Relaxed structures from a DFT study of these cases:
- HfCl4 adsorbed on a full inhibitor layer of phenylphosphonic acid (bound by PhPO3H2 → PC6H6O3* + ½ H2; 4.7 per nm²) on bare Cu(111)
- the reaction [C6H6O3P]* + HfCl4 → Cl* + [C6H6O3P]HfCl3* at a full inhibitor layer of phenylphosphonic acid (bound by PhPO3H2 → PC6H6O3* + ½ H2; 4.7 per nm²) on bare Cu(111)
- the reaction HfCl4 → HfCl3* + Cl* at a full inhibitor layer of phenylphosphonic acid (bound by PhPO3H2 → PC6H6O3* + ½ H2; 4.7 per nm²) on bare Cu(111)
- HfCl4 adsorbed on a full inhibitor layer of phenylphosphonic acid (bound by PhPO3H2 → PC6H6O3* + ½ H2; 4.7 per nm²), less one molecule per cell, on bare Cu(111)
- the reaction HfCl4 → HfCl3* + Cl* at a full inhibitor layer of phenylphosphonic acid (bound by PhPO3H2 → PC6H6O3* + ½ H2; 4.7 per nm²), less one molecule per cell, on bare Cu(111)
- the reaction HfCl4 → HfCl4* (between the inhibitors) at a full inhibitor layer of phenylphosphonic acid (bound by PhPO3H2 → PC6H6O3* + ½ H2; 4.7 per nm²), less one molecule per cell, on bare Cu(111)

They can include metastable forms and reference structures, such as a clean host or a free molecule. Learned potentials proposed many of the starting structures, and made any amorphous part.

A slab (C42Cl4Cu108H42HfO21P7), relaxed in r2SCAN+rVV10 with the first 54 atoms held:
225
Lattice="13.0813 0 0 -6.5407 11.3288 0 0 0 32.5" pbc="T T F"
Cu 2.907 0 6
Cu 7.267 0 6
Cu 11.628 0 6
Cu 0.727 1.259 6
Cu 5.087 1.259 6
Cu 9.448 1.259 6
Cu -1.454 2.518 6
Cu 2.907 2.518 6
Cu 7.267 2.518 6
Cu 0.727 3.776 6
Cu 5.087 3.776 6
Cu 9.448 3.776 6
Cu -1.454 5.035 6
Cu 2.907 5.035 6
Cu 7.267 5.035 6
Cu -3.634 6.294 6
Cu 0.727 6.294 6
Cu 5.087 6.294 6
Cu -1.454 7.553 6
Cu 2.907 7.553 6
Cu 7.267 7.553 6
Cu -3.634 8.811 6
Cu 0.727 8.811 6
Cu 5.087 8.811 6
Cu -5.814 10.07 6
Cu -1.453 10.07 6
Cu 2.907 10.07 6
Cu 1.454 0 8.056
Cu 5.814 0 8.056
Cu 10.174 0 8.056
Cu -0.727 1.259 8.056
Cu 3.634 1.259 8.056
Cu 7.994 1.259 8.056
Cu 1.454 2.518 8.056
Cu 5.814 2.518 8.056
Cu 10.174 2.518 8.056
Cu -0.727 3.776 8.056
Cu 3.634 3.776 8.056
Cu 7.994 3.776 8.056
Cu -2.907 5.035 8.056
Cu 1.454 5.035 8.056
Cu 5.814 5.035 8.056
Cu -0.727 6.294 8.056
Cu 3.634 6.294 8.056
Cu 7.994 6.294 8.056
Cu -2.907 7.553 8.056
Cu 1.454 7.553 8.056
Cu 5.814 7.553 8.056
Cu -5.087 8.811 8.056
Cu -0.727 8.811 8.056
Cu 3.634 8.811 8.056
Cu -2.907 10.07 8.056
Cu 1.454 10.07 8.056
Cu 5.814 10.07 8.056
Cu 2.198 1.243 10.133
Cu 6.547 1.246 10.083
Cu 10.888 1.225 10.093
Cu 0 2.501 10.085
Cu 4.329 2.511 10.077
Cu 8.709 2.49 10.083
Cu 6.526 3.773 10.067
Cu 10.882 3.75 10.062
Cu 0.003 5.009 10.137
Cu 4.324 5.047 10.114
Cu 8.7 5.036 10.093
Cu -2.206 6.276 10.077
Cu 6.504 6.294 10.144
Cu 0.015 7.517 10.105
Cu 8.695 7.535 10.078
Cu -2.182 8.803 10.067
Cu 6.514 8.793 10.127
Cu 0.009 10.048 10.056
Cu 4.363 10.039 10.144
Cu -4.38 10.078 10.093
Cu -2.199 11.302 10.101
Cu 2.193 11.304 10.125
Cu 6.538 11.306 10.078
Cu 2.158 3.746 10.156
Cu 2.157 6.285 10.182
Cu 4.339 7.535 10.2
Cu 2.199 8.789 10.151
Cu 5.095 1.253 12.047
Cu 5.071 3.744 12.046
Cu 9.418 3.769 12.048
Cu -1.484 7.529 12.044
Cu -3.615 8.817 12.015
Cu 7.275 0.036 12.089
Cu 11.678 0.04 12.094
Cu 0.758 1.229 12.079
Cu 7.215 2.511 12.101
Cu 11.611 2.504 12.052
Cu -1.539 5.003 12.051
Cu 2.85 4.974 12.15
Cu 7.253 5.022 12.104
Cu 9.418 6.291 12.15
Cu 7.253 7.519 12.15
Cu 0.722 8.747 12.091
Cu -5.805 10.07 12.12
Cu -1.453 10.053 12.082
Cu 9.454 1.287 12.162
Cu 2.942 2.46 12.227
Cu 0.689 3.686 12.201
Cu 5.095 6.221 12.239
Cu 5.089 8.757 12.235
Cu 2.929 10.072 12.187
Cu -3.617 11.305 12.234
Cu 0.631 6.245 12.265
Cu 2.858 7.519 12.289
O 8.044 8.538 13.799
O 7.803 3.499 13.869
Cl 0.122 10.052 13.865
O 12.164 0.113 14.023
O 0.19 3.422 14.177
O -2.02 4.592 14.181
O 5.064 5.968 14.246
O 9.56 1.696 14.312
O 3.387 2.411 14.295
O 2.784 4.835 14.277
O -3.591 6.537 14.3
O 5.225 8.912 14.252
O 3.293 10.46 14.333
O -3.515 11.243 14.319
H -2.599 5.4 14.394
O 0.079 5.979 14.362
O 2.836 7.283 14.389
H 9.565 0.086 14.47
H 3.084 3.885 14.479
O -2.644 8.84 14.593
H -2.878 9.828 14.579
P -3.945 7.962 14.702
P 4.867 10.305 14.693
H 6.515 1.511 14.844
P -0.52 4.618 14.753
P 3.664 6.069 14.802
P 8.464 2.572 14.877
P 3.488 1.13 15.125
O 7.306 1.551 15.421
H -0.047 6.992 15.377
H 2.227 8.243 15.495
O 4.946 0.914 15.621
H 7.729 5.192 15.92
H 6.568 7.717 16.013
H 12.117 1.279 16.215
O -0.287 7.552 16.219
O 1.943 8.789 16.3
C 8.866 3.424 16.366
C -4.432 8.08 16.411
C -0.731 4.548 16.519
H -2.322 6.011 16.496
C 4.963 10.564 16.456
H -4.943 10.719 16.55
C 3.686 5.883 16.578
C 2.639 1.261 16.688
C 8.232 4.621 16.692
H 5.804 5.611 16.709
O -0.298 9.964 16.661
H 1.544 6.002 16.762
C 7.319 7.901 16.777
C 11.844 0.505 16.924
H 0.791 3.08 16.875
P 0.508 8.693 16.862
H 4.394 8.571 17.014
H 10.022 1.786 17.074
H 3.587 3.149 17.139
C -1.667 5.404 17.107
H -2.457 8.594 17.074
C 1.905 0.199 17.2
Hf 6.136 0.579 17.312
C 9.532 2.702 17.347
C 0.073 3.752 17.325
C 4.88 5.685 17.263
C 2.483 5.897 17.288
C -3.474 8.386 17.383
C 4.651 9.562 17.37
C 3.018 2.315 17.53
C 8.226 5.027 18.014
C 6.977 7.962 18.12
Cl 8.309 0.152 18.176
C 11.821 0.769 18.285
Cl 6.058 2.744 18.262
H 7.738 5.944 18.285
H 5.967 7.754 18.418
C -1.756 5.493 18.48
C 1.592 0.173 18.553
H 12.062 1.761 18.632
C 4.876 5.566 18.649
C 0.623 8.397 18.618
C 9.484 3.095 18.673
C -0.037 3.844 18.709
C 2.486 5.774 18.667
C -3.841 8.474 18.719
H 2.693 8.832 18.738
C 4.696 9.824 18.732
H -1.45 7.953 18.807
C 2.725 2.264 18.881
H -2.49 6.151 18.921
H -5.517 10.675 18.946
C 8.798 4.246 19.008
C 7.926 8.24 19.09
Cl -1.641 11.077 19.142
H 5.807 5.398 19.173
H 1.552 5.801 19.207
C 4.975 11.099 19.192
H 0.603 3.239 19.332
C -0.934 4.722 19.287
C -0.522 8.08 19.334
C 1.815 8.581 19.304
C 2.019 1.184 19.395
H 9.952 2.482 19.432
C 3.686 5.63 19.352
H 4.517 9.027 19.444
H 3.074 3.056 19.53
H -3.116 8.776 19.462
H 8.724 4.558 20.045
H 7.633 8.298 20.133
H 4.978 11.308 20.257
H -1.001 4.8 20.367
H 3.685 5.547 20.433
H 1.811 1.128 20.458
C -0.478 7.923 20.712
C 1.867 8.451 20.682
H 2.804 8.607 21.204
H -1.382 7.669 21.255
C 0.718 8.115 21.391
H 0.754 8.012 22.469

A slab (C42Cl4Cu108H42HfO21P7), relaxed in r2SCAN+rVV10 with the first 54 atoms held:
225
Lattice="13.0813 0 0 -6.5407 11.3288 0 0 0 32.5" pbc="T T F"
Cu 2.907 0 6
Cu 7.267 0 6
Cu 11.628 0 6
Cu 0.727 1.259 6
Cu 5.087 1.259 6
Cu 9.448 1.259 6
Cu -1.454 2.518 6
Cu 2.907 2.518 6
Cu 7.267 2.518 6
Cu 0.727 3.776 6
Cu 5.087 3.776 6
Cu 9.448 3.776 6
Cu -1.454 5.035 6
Cu 2.907 5.035 6
Cu 7.267 5.035 6
Cu -3.634 6.294 6
Cu 0.727 6.294 6
Cu 5.087 6.294 6
Cu -1.454 7.553 6
Cu 2.907 7.553 6
Cu 7.267 7.553 6
Cu -3.634 8.811 6
Cu 0.727 8.811 6
Cu 5.087 8.811 6
Cu -5.814 10.07 6
Cu -1.453 10.07 6
Cu 2.907 10.07 6
Cu 1.454 0 8.056
Cu 5.814 0 8.056
Cu 10.174 0 8.056
Cu -0.727 1.259 8.056
Cu 3.634 1.259 8.056
Cu 7.994 1.259 8.056
Cu 1.454 2.518 8.056
Cu 5.814 2.518 8.056
Cu 10.174 2.518 8.056
Cu -0.727 3.776 8.056
Cu 3.634 3.776 8.056
Cu 7.994 3.776 8.056
Cu -2.907 5.035 8.056
Cu 1.454 5.035 8.056
Cu 5.814 5.035 8.056
Cu -0.727 6.294 8.056
Cu 3.634 6.294 8.056
Cu 7.994 6.294 8.056
Cu -2.907 7.553 8.056
Cu 1.454 7.553 8.056
Cu 5.814 7.553 8.056
Cu -5.087 8.811 8.056
Cu -0.727 8.811 8.056
Cu 3.634 8.811 8.056
Cu -2.907 10.07 8.056
Cu 1.454 10.07 8.056
Cu 5.814 10.07 8.056
Cu 2.199 1.242 10.128
Cu 6.547 1.249 10.095
Cu 10.881 1.23 10.092
Cu -0.001 2.5 10.087
Cu 4.336 2.514 10.078
Cu 8.693 2.491 10.094
Cu 10.889 3.75 10.056
Cu 6.529 3.759 10.081
Cu 0.002 5.009 10.146
Cu 4.328 5.045 10.11
Cu 8.706 5.04 10.085
Cu -2.207 6.275 10.082
Cu 6.505 6.3 10.125
Cu 0.014 7.514 10.11
Cu 8.696 7.534 10.082
Cu -2.184 8.802 10.069
Cu 2.199 8.788 10.149
Cu 6.515 8.795 10.133
Cu 0.01 10.045 10.053
Cu 4.367 10.04 10.14
Cu -4.375 10.079 10.095
Cu -2.19 11.308 10.094
Cu 2.192 11.305 10.121
Cu 6.539 11.307 10.077
Cu 2.155 3.745 10.152
Cu 2.156 6.283 10.18
Cu 4.34 7.539 10.198
Cu 5.094 1.255 12.05
Cu 9.41 3.774 12.038
Cu -3.618 8.808 12.022
Cu 7.267 0.009 12.074
Cu 11.678 0.045 12.082
Cu 0.765 1.229 12.081
Cu 11.607 2.509 12.052
Cu 5.077 3.758 12.054
Cu -1.545 5.004 12.06
Cu 2.848 4.969 12.142
Cu 7.272 5.017 12.077
Cu -1.488 7.527 12.051
Cu 0.724 8.742 12.093
Cu -1.453 10.047 12.067
Cu -5.804 10.074 12.123
Cu 9.43 1.306 12.153
Cu 2.941 2.462 12.206
Cu 7.217 2.536 12.178
Cu 0.689 3.683 12.214
Cu 5.113 6.228 12.212
Cu 9.408 6.281 12.174
Cu 7.257 7.52 12.154
Cu 2.931 10.064 12.17
Cu -3.612 11.304 12.213
Cu 0.629 6.241 12.28
Cu 2.861 7.511 12.281
Cu 5.095 8.76 12.254
O 8.088 8.606 13.79
Cl 0.107 10.038 13.91
O 12.138 0.138 14.01
O 9.405 1.635 14.236
O 3.703 2.393 14.219
O 7.137 2.79 14.169
O 0.147 3.397 14.187
O -2.035 4.615 14.176
O 5.114 5.982 14.202
O -3.247 11.242 14.216
O 2.871 4.767 14.261
O -3.633 6.56 14.34
O 5.226 8.939 14.298
O 3.275 10.468 14.267
H 9.577 0.12 14.354
H 3.253 3.838 14.434
H -2.615 5.415 14.407
O 0.104 5.948 14.38
O 2.853 7.222 14.367
O -2.606 8.817 14.644
H -2.778 9.82 14.579
P -3.943 7.999 14.728
P 4.837 10.338 14.692
P -0.539 4.606 14.765
P 3.719 6.03 14.776
P 8.209 2.17 15.023
P 3.681 1.124 15.086
H 7.426 0.119 15.223
H 0.013 6.973 15.404
H 2.319 8.129 15.482
H 7.749 5.001 15.633
O 5.023 0.86 15.795
O 7.656 0.855 15.838
H 6.513 8.021 15.993
H -5.076 10.8 16.006
H 11.829 1.438 16.111
O -0.227 7.568 16.216
O 2.067 8.674 16.309
C 8.592 3.181 16.418
C -4.468 8.147 16.428
C 4.835 10.691 16.441
C 2.578 1.245 16.474
C 8.161 4.501 16.503
C -0.781 4.552 16.53
C 3.775 5.823 16.542
H -2.322 6.064 16.463
H 5.905 5.896 16.627
C 1.719 0.195 16.771
C 11.595 0.677 16.848
H 1.639 5.626 16.758
C 7.265 8.092 16.773
O -0.07 9.941 16.821
H 0.672 3.027 16.934
P 0.651 8.611 16.916
C -1.692 5.451 17.093
H -2.459 8.391 17.142
H 4.374 8.699 17.078
H 3.553 3.013 17.22
C 4.998 5.79 17.201
C 2.597 5.617 17.263
C 2.883 2.197 17.45
C -0.016 3.743 17.361
C -3.5 8.294 17.426
C 4.548 9.719 17.397
H 9.367 1.503 17.485
C 9.094 2.541 17.546
Hf 6.074 0.489 17.563
C 8.212 5.129 17.733
H 7.865 6.139 17.825
C 1.216 0.07 18.057
C 6.91 8.108 18.116
C 11.508 1.003 18.193
Cl 5.901 2.718 18.328
H -5.989 10.583 18.287
H 5.88 7.998 18.397
H 11.653 2.025 18.497
C -1.777 5.586 18.464
C 2.656 5.391 18.627
C 5.046 5.59 18.575
C 2.402 2.045 18.737
C -0.14 3.867 18.742
H 2.917 8.093 18.675
C 0.795 8.232 18.65
C 4.503 10.053 18.742
C 9.138 3.178 18.772
C -3.878 8.334 18.761
C 8.664 4.471 18.867
H -2.474 6.294 18.884
H -1.317 8.349 18.935
C 1.576 0.973 19.043
Cl -2.08 10.96 19.028
C 11.232 0.036 19.142
Cl 7.874 0.085 19.119
H 6.003 5.547 19.075
C 7.868 8.22 19.11
H 1.742 5.246 19.181
C -0.996 4.8 19.295
C 3.878 5.385 19.286
C 2.025 8.097 19.277
H 0.447 3.228 19.384
C -0.365 8.213 19.419
H 2.706 2.748 19.503
H -3.138 8.477 19.536
H 4.318 9.296 19.491
H 9.482 2.636 19.644
H 8.646 4.983 19.824
H 1.212 0.835 20.056
H 11.164 0.301 20.191
H 7.57 8.238 20.152
H -1.063 4.91 20.372
H 3.916 5.207 20.355
C 2.098 7.96 20.656
C -0.3 8.065 20.794
H 3.065 7.859 21.137
C 0.938 7.946 21.418
H -1.211 8.066 21.383
H 0.996 7.85 22.495

A slab (C42Cu108H42O21P7), relaxed in r2SCAN+rVV10 with the first 54 atoms held:
220
Lattice="13.0813 0 0 -6.5407 11.3288 0 0 0 27.5" pbc="T T F"
Cu 2.907 0 6
Cu 7.267 0 6
Cu 11.628 0 6
Cu 0.727 1.259 6
Cu 5.087 1.259 6
Cu 9.448 1.259 6
Cu -1.454 2.518 6
Cu 2.907 2.518 6
Cu 7.267 2.518 6
Cu 0.727 3.776 6
Cu 5.087 3.776 6
Cu 9.448 3.776 6
Cu -1.454 5.035 6
Cu 2.907 5.035 6
Cu 7.267 5.035 6
Cu -3.634 6.294 6
Cu 0.727 6.294 6
Cu 5.087 6.294 6
Cu -1.454 7.553 6
Cu 2.907 7.553 6
Cu 7.267 7.553 6
Cu -3.634 8.811 6
Cu 0.727 8.811 6
Cu 5.087 8.811 6
Cu -5.814 10.07 6
Cu -1.453 10.07 6
Cu 2.907 10.07 6
Cu 1.454 0 8.055
Cu 5.814 0 8.055
Cu 10.174 0 8.055
Cu -0.727 1.259 8.055
Cu 3.634 1.259 8.055
Cu 7.994 1.259 8.055
Cu 1.454 2.518 8.055
Cu 5.814 2.518 8.055
Cu 10.174 2.518 8.055
Cu -0.727 3.776 8.055
Cu 3.634 3.776 8.055
Cu 7.994 3.776 8.055
Cu -2.907 5.035 8.055
Cu 1.454 5.035 8.055
Cu 5.814 5.035 8.055
Cu -0.727 6.294 8.055
Cu 3.634 6.294 8.055
Cu 7.994 6.294 8.055
Cu -2.907 7.553 8.055
Cu 1.454 7.553 8.055
Cu 5.814 7.553 8.055
Cu -5.087 8.811 8.055
Cu -0.727 8.811 8.055
Cu 3.634 8.811 8.055
Cu -2.907 10.07 8.055
Cu 1.454 10.07 8.055
Cu 5.814 10.07 8.055
Cu 2.187 1.237 10.098
Cu 6.535 1.247 10.148
Cu 10.893 1.26 10.114
Cu -0.009 2.495 10.086
Cu 4.343 2.482 10.12
Cu 8.702 2.486 10.093
Cu 2.164 3.742 10.118
Cu -2.173 3.765 10.093
Cu 6.527 3.752 10.078
Cu 0.01 5.02 10.092
Cu 4.331 5.025 10.093
Cu 8.707 5.015 10.066
Cu -2.197 6.298 10.097
Cu 2.166 6.293 10.139
Cu 6.51 6.294 10.121
Cu -0.016 7.536 10.108
Cu 8.702 7.525 10.088
Cu -2.2 8.804 10.094
Cu 2.195 8.792 10.148
Cu 6.522 8.789 10.114
Cu 4.361 10.038 10.125
Cu -4.378 10.054 10.083
Cu 0.011 10.068 10.089
Cu -2.183 11.326 10.107
Cu 2.193 11.31 10.14
Cu 6.541 11.307 10.059
Cu 4.333 7.526 10.17
Cu 11.657 0.031 12.046
Cu 0.745 1.235 12.06
Cu 9.464 1.272 12.149
Cu 7.258 2.555 12.144
Cu 0.696 3.743 12.129
Cu 5.064 3.742 12.062
Cu 9.467 3.756 12.053
Cu 2.832 4.989 12.11
Cu 7.263 5.01 12.064
Cu -1.459 5.09 12.075
Cu 9.435 6.206 12.102
Cu -3.642 8.794 12.072
Cu 0.705 8.802 12.122
Cu -1.423 10.052 12.085
Cu 7.235 10.068 12.103
Cu -3.648 11.257 12.105
Cu 5.115 1.233 12.197
Cu -1.452 2.54 12.16
Cu 2.887 2.483 12.173
Cu 5.088 6.203 12.177
Cu 0.668 6.299 12.16
Cu 7.268 7.512 12.15
Cu -1.475 7.589 12.157
Cu 5.098 8.699 12.183
Cu 2.922 10.025 12.188
Cu 0.746 11.284 12.168
Cu 2.84 7.52 12.286
O -4.785 8.377 13.826
O -0.395 3.08 13.904
O 5.891 11.23 13.9
O 7.5 2.98 14.102
O 5.001 5.773 14.118
O 9.174 6.052 14.147
O -3.715 11.136 14.051
O 4.988 1.154 14.235
O 9.53 1.422 14.217
O 2.789 2.33 14.24
O -0.56 5.595 14.225
O 5.414 8.73 14.219
O 3.527 10.336 14.229
O 2.649 4.811 14.283
H 2.86 3.82 14.438
O 2.894 7.24 14.435
H 3.252 11.323 14.35
O -2.363 7.954 14.499
O 7.32 0.467 14.643
H 6.309 0.625 14.64
H 10.044 4.928 14.633
P -3.845 7.499 14.649
P 5.078 10.144 14.603
P 3.514 1.025 14.653
P 8.156 1.801 14.785
P -0.942 4.216 14.775
P 3.649 5.964 14.769
O 10.58 4.1 14.884
H -1.843 8.746 15.001
H 2.119 8.364 15.224
H -0.236 6.715 15.351
O -0.904 9.531 15.605
O 1.629 9.064 15.763
H 1.425 2.966 15.93
H 12.166 1.223 16.024
H 6.675 7.475 15.951
H 5.631 4.482 16.201
O -0.02 7.2 16.21
H 8.327 4.274 16.295
P 0.194 8.752 16.265
H -4.895 10.945 16.282
C 3.423 0.814 16.432
C -4.295 7.511 16.375
C 5.124 10.489 16.352
C 8.287 2.136 16.535
C -0.367 4.025 16.457
C 3.883 5.697 16.524
C 0.855 3.412 16.735
C 7.435 7.452 16.727
C 11.921 0.471 16.765
H 5.217 1.915 16.885
C 4.945 4.886 16.939
C 2.364 0.068 16.957
C 8.371 3.45 16.999
H 4.582 8.503 16.962
H 8.262 0.054 17.075
H 2.15 6.799 17.144
H -2.266 7.489 17.088
C 4.374 1.366 17.291
H -2.092 5.007 17.288
C 4.8 9.514 17.292
C 8.319 1.073 17.441
C -3.312 7.477 17.365
C -1.129 4.557 17.499
C 3.008 6.227 17.471
C 1.32 3.358 18.042
C 0.242 9.113 18.021
C 11.853 0.798 18.111
C 7.084 7.365 18.067
H -1.835 9.656 18.124
H 2.345 8.741 18.221
H 2.272 2.89 18.25
C 5.12 4.615 18.289
H 6.042 7.295 18.345
C -4.304 11.238 18.331
H -1.045 1.818 18.424
C 8.509 3.693 18.36
H 5.941 3.982 18.602
C 4.762 9.841 18.641
C 4.244 1.205 18.665
H 8.58 4.715 18.714
C -3.675 7.413 18.704
C 1.428 8.971 18.744
C -0.925 9.488 18.686
H -5.135 10.666 18.728
C 8.428 1.324 18.802
C -0.659 4.505 18.804
C 3.213 5.986 18.823
C 5.011 11.146 19.049
C 0.569 3.91 19.074
C 8.063 7.358 19.055
C 3.168 0.492 19.185
C 4.264 5.173 19.232
H 4.99 1.629 19.328
C 8.532 2.633 19.26
H 4.534 9.072 19.373
H 8.441 0.493 19.497
H 2.525 6.404 19.549
H -2.904 7.405 19.467
H -1.257 4.921 19.607
H 11.506 0.074 20.102
H 0.941 3.869 20.092
H 7.775 7.298 20.099
C 1.437 9.154 20.119
C -0.914 9.659 20.064
H 3.059 0.383 20.258
H 8.63 2.828 20.323
H 4.413 4.968 20.286
H -1.827 9.943 20.572
H 2.365 9.049 20.67
C 0.261 9.482 20.785
H 0.264 9.618 21.86

A slab (C36Cl4Cu108H36HfO18P6), relaxed in r2SCAN+rVV10 with the first 54 atoms held:
209
Lattice="13.0813 0 0 -6.5407 11.3288 0 0 0 30" pbc="T T F"
Cu 2.907 0 6
Cu 7.267 0 6
Cu 11.628 0 6
Cu 0.727 1.259 6
Cu 5.087 1.259 6
Cu 9.448 1.259 6
Cu -1.454 2.518 6
Cu 2.907 2.518 6
Cu 7.267 2.518 6
Cu 0.727 3.776 6
Cu 5.087 3.776 6
Cu 9.448 3.776 6
Cu -1.454 5.035 6
Cu 2.907 5.035 6
Cu 7.267 5.035 6
Cu -3.634 6.294 6
Cu 0.727 6.294 6
Cu 5.087 6.294 6
Cu -1.454 7.553 6
Cu 2.907 7.553 6
Cu 7.267 7.553 6
Cu -3.634 8.811 6
Cu 0.727 8.811 6
Cu 5.087 8.811 6
Cu -5.814 10.07 6
Cu -1.453 10.07 6
Cu 2.907 10.07 6
Cu 1.454 0 8.056
Cu 5.814 0 8.056
Cu 10.174 0 8.056
Cu -0.727 1.259 8.056
Cu 3.634 1.259 8.056
Cu 7.994 1.259 8.056
Cu 1.454 2.518 8.056
Cu 5.814 2.518 8.056
Cu 10.174 2.518 8.056
Cu -0.727 3.776 8.056
Cu 3.634 3.776 8.056
Cu 7.994 3.776 8.056
Cu -2.907 5.035 8.056
Cu 1.454 5.035 8.056
Cu 5.814 5.035 8.056
Cu -0.727 6.294 8.056
Cu 3.634 6.294 8.056
Cu 7.994 6.294 8.056
Cu -2.907 7.553 8.056
Cu 1.454 7.553 8.056
Cu 5.814 7.553 8.056
Cu -5.087 8.811 8.056
Cu -0.727 8.811 8.056
Cu 3.634 8.811 8.056
Cu -2.907 10.07 8.056
Cu 1.454 10.07 8.056
Cu 5.814 10.07 8.056
Cu 2.185 1.247 10.125
Cu 6.527 1.237 10.078
Cu 10.884 1.228 10.119
Cu -0.006 2.519 10.095
Cu 4.335 2.492 10.112
Cu 8.734 2.497 10.106
Cu 2.153 3.75 10.139
Cu 6.523 3.766 10.056
Cu 10.882 3.774 10.102
Cu -0.009 5.02 10.141
Cu 4.334 5.038 10.083
Cu 8.724 5.012 10.108
Cu -2.202 6.301 10.129
Cu 2.147 6.288 10.115
Cu 6.529 6.291 10.107
Cu -0.029 7.526 10.129
Cu 8.706 7.546 10.089
Cu -2.175 8.796 10.074
Cu 2.182 8.782 10.081
Cu 6.528 8.78 10.136
Cu -4.357 10.071 10.099
Cu 0 10.053 10.066
Cu 4.381 10.051 10.128
Cu -2.199 11.325 10.116
Cu 2.188 11.32 10.082
Cu 6.524 11.318 10.086
Cu 4.363 7.54 10.153
Cu 7.234 2.518 12.037
Cu 0.72 1.24 12.076
Cu 5.144 1.232 12.145
Cu 11.598 2.508 12.065
Cu 5.068 3.763 12.052
Cu -1.538 5.046 12.112
Cu 2.865 5.037 12.093
Cu 7.24 4.973 12.063
Cu 9.38 6.255 12.128
Cu -3.598 8.848 12.054
Cu 0.735 8.826 12.099
Cu 2.899 10.023 12.075
Cu -5.8 10.06 12.081
Cu -1.404 10.068 12.069
Cu 0.741 11.283 12.078
Cu 11.637 0.018 12.171
Cu 9.408 1.2 12.177
Cu 2.897 2.528 12.194
Cu 0.675 3.73 12.213
Cu 9.415 3.732 12.199
Cu 0.705 6.333 12.179
Cu 5.089 6.251 12.158
Cu 7.271 7.542 12.174
Cu -1.483 7.579 12.206
Cu 2.894 7.55 12.151
Cu 5.099 8.806 12.234
Cu -3.642 11.318 12.2
O 8.288 6.886 13.924
O -2.661 8.273 13.948
O 11.972 0.185 14.136
O 5.308 5.685 14.098
O 0.456 6.355 14.131
O 8.876 1.075 14.205
O 5.287 1.161 14.193
O 0.359 3.748 14.21
O 3.047 0.019 14.271
O 3.143 2.527 14.256
O 9.444 3.551 14.306
O -1.701 5.215 14.33
O 5.212 8.957 14.301
H -2.311 4.45 14.52
H 6.365 2.103 14.559
H 3.091 3.907 14.62
H 4.09 8.028 14.605
P 3.84 1.244 14.725
O 7.086 2.836 14.658
O 2.921 4.926 14.716
P -0.134 5.089 14.706
O 3.385 7.285 14.698
P -3.964 7.93 14.677
H -4.285 10.094 14.723
O -4.813 9.245 14.845
P 8.584 2.424 14.853
H 2.987 11.182 14.943
P 4.095 5.914 14.959
P 4.996 10.324 14.964
O 3.464 10.389 15.329
H 9.302 5.27 15.877
H 0.465 0.784 15.997
H 6.636 5.474 16.294
H 10.933 1.752 16.381
C -3.674 7.361 16.351
C 3.989 1.294 16.509
C -0.002 5.171 16.485
H -0.203 7.312 16.513
C 5.865 10.373 16.528
C 8.852 2.266 16.62
H -1.579 10.702 16.591
H 0.266 3.057 16.746
H 3.076 3.232 16.749
C 4.559 5.86 16.68
C 9.473 6.001 16.657
C 0.254 0.056 16.774
C 10.124 1.918 17.087
C 5.883 5.638 17.058
C -0.061 6.419 17.112
C 4.61 0.225 17.164
C 3.567 2.403 17.244
H 6.823 2.745 17.165
C 0.201 4.018 17.244
H -3.624 9.359 17.153
H 2.552 6.277 17.349
H 4.902 8.611 17.315
C -3.519 8.303 17.37
C 7.809 2.476 17.525
C 5.617 9.405 17.504
C 3.578 6.095 17.648
C 0.914 0.108 17.998
C 9.737 5.592 17.957
H 1.64 0.89 18.186
H 9.808 4.535 18.184
Cl 1.818 10.096 18.165
C 10.353 1.784 18.448
C 6.22 5.647 18.407
C 4.782 0.259 18.54
C 0.083 6.506 18.489
C 3.762 2.442 18.621
C 0.341 4.112 18.624
H 7.25 5.487 18.7
C -3.271 7.89 18.672
C 6.29 9.453 18.716
H 11.339 1.505 18.803
C 8.044 2.363 18.888
C 3.924 6.108 18.992
C -3.172 6.534 18.965
H 0.043 7.474 18.974
C -5.88 10.474 18.967
H -1.286 10.752 19.043
H 0.505 3.214 19.21
H 3.439 3.313 19.179
C 0.284 5.355 19.246
C 4.361 1.368 19.27
C 9.313 2.017 19.352
C 5.245 5.881 19.369
H -3.165 8.63 19.458
H 6.102 8.692 19.464
H 7.238 2.55 19.587
H 3.162 6.297 19.739
H -5.36 10.515 19.918
H -2.964 6.21 19.979
H 4.507 1.394 20.343
H 0.4 5.431 20.321
H 9.514 2.004 20.42
H 5.515 5.895 20.42
Hf 2.182 10.456 20.411
Cl 4.324 10.887 21.188
Cl 1.783 8.356 21.292
Cl 7.107 0.36 21.536
